DFT results

1. cyclo[C(CHC)CCHCHCH](ads) on Ru(0001): rev-vdW-DF2 d(C_ads–Ru_surf), shortest 2.00 Å, max. C-C bond length (adsorbate) 1.49 Å